gas-phase reaction Ga(NH2)2(NMe2) → Ga(NH2)2 + NMe2
functional: ωB97M-V//PBE0-D3(BJ)
remark: not checked against measurements
bond dissociation enthalpy at 298 K: 313.9 kJ/mol
Gibbs energy change on reaction at 298 K and 1 bar: 260 kJ/mol
Gibbs energy change on reaction at 500 K and 1 bar: 223 kJ/mol
Gibbs energy change on reaction at 700 K and 1 bar: 187 kJ/mol

gas-phase reaction TiF2Cl2 → TiF2Cl + Cl
functional: r²SCAN-D4//PBE0-D3(BJ)
bond dissociation enthalpy at 298 K: 417.3 kJ/mol

gas-phase reaction SiH2(CO) → SiH2 + CO
functional: ωB97M-V//PBE0-D3(BJ)
remark: not checked against measurements
bond dissociation enthalpy at 298 K: 97.3 kJ/mol
Gibbs energy change on reaction at 298 K and 1 bar: 57 kJ/mol
Gibbs energy change on reaction at 500 K and 1 bar: 30 kJ/mol
Gibbs energy change on reaction at 700 K and 1 bar: 4 kJ/mol

gas-phase reaction In(OiPr) → In + OiPr
functional: PBE0-D3(BJ)
remark: not checked against measurements; spin-orbit coupling is treated only roughly
bond dissociation enthalpy at 298 K: 324.1 kJ/mol
reaction entropy change at 298 K, 1 bar: 114 J/(mol K)

gas-phase reaction AgCl(NH3) → AgCl + NH3
functional: CCSD(T)//PBE0-D3(BJ)
remark: not checked against measurements
bond dissociation enthalpy at 298 K: 128.9 kJ/mol

gas-phase reaction InCl2(OH) → InCl(OH) + Cl
functional: ωB97M-V//PBE0-D3(BJ)
remark: not checked against measurements
bond dissociation enthalpy at 298 K: 366.0 kJ/mol
Gibbs energy change on reaction at 298 K and 1 bar: 327 kJ/mol
Gibbs energy change on reaction at 500 K and 1 bar: 299 kJ/mol
Gibbs energy change on reaction at 700 K and 1 bar: 272 kJ/mol

gas-phase reaction BBr3 → BBr2 + Br
functional: ωB97M-V//PBE0-D3(BJ)
remark: not checked against measurements
bond dissociation enthalpy at 298 K: 410.6 kJ/mol
Gibbs energy change on reaction at 298 K and 1 bar: 368 kJ/mol
Gibbs energy change on reaction at 500 K and 1 bar: 338 kJ/mol
Gibbs energy change on reaction at 700 K and 1 bar: 309 kJ/mol

gas-phase reaction SnF4(C2H4) → SnF4 + C2H4
functional: PBE0-D3(BJ)
remark: not checked against measurements; a ligand is only loosely held
bond dissociation enthalpy at 298 K: 33.7 kJ/mol
reaction entropy change at 298 K, 1 bar: 121 J/(mol K)

the gas-phase reaction GeH3Cl → GeH2Cl + H
functional: CCSD(T)//PBE0-D3(BJ)
bond dissociation enthalpy at 298 K: 351.9 kJ/mol

gas-phase reaction As(SiH3)3 → As(SiH3)2 + SiH3
functional: ωB97M(2)//PBE0-D3(BJ)
bond dissociation enthalpy at 298 K: 289.0 kJ/mol

gas-phase reaction GeCl4(NCMe) → GeCl4 + MeCN, NCMe: acetonitrile
functional: ωB97M-V//PBE0-D3(BJ)
remark: not checked against measurements; a ligand is only loosely held
bond dissociation enthalpy at 298 K: 8.1 kJ/mol
Gibbs energy change on reaction at 298 K and 1 bar: -22 kJ/mol
Gibbs energy change on reaction at 500 K and 1 bar: -48 kJ/mol
Gibbs energy change on reaction at 700 K and 1 bar: -74 kJ/mol

gas-phase reaction BCpCl2 → BCpCl + Cl
functional: PBE0-D3(BJ)
remark: not checked against measurements
bond dissociation enthalpy at 298 K: 467.2 kJ/mol
reaction entropy change at 298 K, 1 bar: 128 J/(mol K)

gas-phase reaction GeCl(NMe2)3 → Ge(NMe2)3 + Cl
functional: r²SCAN-D4//PBE0-D3(BJ)
bond dissociation enthalpy at 298 K: 391.8 kJ/mol

gas-phase reaction Ta(NEt)Me3 → Ta(NEt)Me2 + Me
functional: r²SCAN-D4//PBE0-D3(BJ)
bond dissociation enthalpy at 298 K: 320.4 kJ/mol

gas-phase reaction SiF3(OPh) → SiF3 + OPh
functional: PBE0-D3(BJ)
remark: not checked against measurements
bond dissociation enthalpy at 298 K: 422.5 kJ/mol
reaction entropy change at 298 K, 1 bar: 178 J/(mol K)

the gas-phase reaction SiBr4 → SiBr3 + Br
functional: PBE0-D3(BJ)
bond dissociation enthalpy at 298 K: 355.2 kJ/mol
reaction entropy change at 298 K, 1 bar: 154 J/(mol K)

gas-phase reaction Hf(CF3)Cl3 → HfCl3 + CF3
functional: PBE0-D3(BJ)
remark: not checked against measurements
bond dissociation enthalpy at 298 K: 282.0 kJ/mol
reaction entropy change at 298 K, 1 bar: 170 J/(mol K)

gas-phase reaction ZrCl4(OMe2) → ZrCl4 + Me2O
functional: PBE0-D3(BJ)
remark: not checked against measurements
bond dissociation enthalpy at 298 K: 64.7 kJ/mol
reaction entropy change at 298 K, 1 bar: 148 J/(mol K)

the gas-phase reaction W(NH2)5 → W(NH2)4 + NH2
functional: ωB97M-V//PBE0-D3(BJ)
remark: not checked against measurements; a ground state's spin is unsure
bond dissociation enthalpy at 298 K: 333.5 kJ/mol
Gibbs energy change on reaction at 298 K and 1 bar: 289 kJ/mol
Gibbs energy change on reaction at 500 K and 1 bar: 259 kJ/mol
Gibbs energy change on reaction at 700 K and 1 bar: 231 kJ/mol

the gas-phase reaction Ir(thd)3 → Ir(thd)2 + thd, thd: 2,2,6,6-tetramethyl-3,5-heptanedionato
functional: PBE0-D3(BJ)
remark: not checked against measurements
bond dissociation enthalpy at 298 K: 330.5 kJ/mol
reaction entropy change at 298 K, 1 bar: 258 J/(mol K)

gas-phase reaction SnMe3(CF3) → SnMe3 + CF3
functional: CCSD(T)//PBE0-D3(BJ)
bond dissociation enthalpy at 298 K: 298.6 kJ/mol

gas-phase reaction SnH3Br → SnH2Br + H
functional: CCSD(T)//PBE0-D3(BJ)
bond dissociation enthalpy at 298 K: 311.9 kJ/mol

gas-phase reaction ZnH(nPr) → ZnH + nPr
functional: ωB97M(2)//PBE0-D3(BJ)
remark: the same calculation in ωB97M-V missed its lab check
bond dissociation enthalpy at 298 K: 293.0 kJ/mol

the gas-phase reaction WOF4(NMe3) → WOF4 + NMe3
functional: ωB97M-V//PBE0-D3(BJ)
remark: this method missed its lab check
bond dissociation enthalpy at 298 K: 112.7 kJ/mol
Gibbs energy change on reaction at 298 K and 1 bar: 64 kJ/mol
Gibbs energy change on reaction at 500 K and 1 bar: 31 kJ/mol
Gibbs energy change on reaction at 700 K and 1 bar: -1 kJ/mol

gas-phase reaction SnEt3 → SnEt2 + Et
functional: PBE0-D3(BJ)
bond dissociation enthalpy at 298 K: 152.8 kJ/mol
reaction entropy change at 298 K, 1 bar: 181 J/(mol K)

gas-phase reaction Rh(MeCp)(chd) → Rh(chd) + MeCp, chd: 1,3-cyclohexadiene
functional: ωB97M(2)//PBE0-D3(BJ)
remark: not checked against measurements; far from the other functionals; a structure keeps a stray imaginary mode
bond dissociation enthalpy at 298 K: 486.3 kJ/mol

the gas-phase reaction LaCp2(OtBu) → LaCp2 + OtBu
functional: ωB97M(2)//PBE0-D3(BJ)
remark: not checked against measurements
bond dissociation enthalpy at 298 K: 480.9 kJ/mol

the gas-phase reaction TiCl3(NEt2) → TiCl3 + NEt2
functional: PBE0-D3(BJ)
remark: not checked against measurements
bond dissociation enthalpy at 298 K: 289.1 kJ/mol
reaction entropy change at 298 K, 1 bar: 182 J/(mol K)

gas-phase reaction V(iPr)Cl3 → VCl3 + iPr
functional: r²SCAN-D4//PBE0-D3(BJ)
bond dissociation enthalpy at 298 K: 172.0 kJ/mol

the gas-phase reaction GeH3(OMe) → GeH2(OMe) + H
functional: r²SCAN-D4//PBE0-D3(BJ)
bond dissociation enthalpy at 298 K: 332.7 kJ/mol

gas-phase reaction PMe2(hmds) → PMe2 + hmds, hmds: bis(trimethylsilyl)amido
functional: r²SCAN-D4//PBE0-D3(BJ)
remark: not checked against measurements
bond dissociation enthalpy at 298 K: 306.2 kJ/mol

the gas-phase reaction ZnMe2(NMe3) → ZnMe2 + NMe3
functional: CCSD(T)//PBE0-D3(BJ)
remark: not checked against measurements
bond dissociation enthalpy at 298 K: 48.3 kJ/mol